DFT results

## bare (0001)-oriented cobalt surface, surface Co atom (bonded to 9 Co, and to 2 C of the adsorbate; 0.1 Å above the adsorbate-free surface's top heavy atom; one of 2 alike) beside reacted PhSH (split into C6H5S (on Co) and H (on Co)), surface coverage 1.19 nm⁻²
PBEsol ΔSCF on r2SCAN+rVV10 geometries results
remark: its lab check passed, but had no case like this; other products may be lower; about the mean of a spin-split line
core-level Co 2p3/2 binding-energy shift (relative to the substrate's own line): -0.12 eV

## clean Si-Co-Si trilayer-terminated CoSi₂(111), surface Co atom (bonded to 7 Si, and to Br of the adsorbate; 0.5 Å below the adsorbate-free surface's top heavy atom; one of 2 alike) beside reacted Br2 (split into 2 × Br (on Co and Si)), surface coverage 0.91 nm⁻²
RPBE ΔSCF on r2SCAN+rVV10 geometries results
remark: its lab check passed, but had no case like this; other products may be lower
core-level Co 2p3/2 binding-energy shift (relative to the substrate's own line): -0.31 eV